PBEsol gives Sn3Se2Te (space group I4/mmm) (-2% biaxial strain in the (100) plane) a calculated bandgap of 0.0 eV. HSE06@PBE predicts that rhombohedral BaHgF2Cl2 (space group R-3m) has a calculated smallest direct gap of 4.547 eV.